Simulation summary

Task: estimate the r2SCAN result for the (11-20) surface of Cd5SSeTe3 (R3m, rhombohedral) (8.9 Å thick layer).
Answer: electron affinity (EA) 4.0 eV

Q: What does HISS give for the (100) surface of Cd2Zn3SSe4 (C2) (18.2 Å film)?
A: The electron affinity (EA) is 4.3 eV.

Q: What does r2SCAN+D3(BJ)-ATM give for the (001) surface of CaCuO2 (Cmcm) (3.8 Å film)?
A: The electron affinity (EA) is 4.1 eV.

Q: What does PBEsol give for the (100) surface of ScBiS3 (P21/m, monoclinic) (6.1 Å thick layer)?
A: The electron affinity (EA) is 4.2 eV.